Calculated properties

Formula, Space group, Method, Bulk modulus [GPa]
Sc4SnS2, Cmcm, r2SCAN+rVV10, 92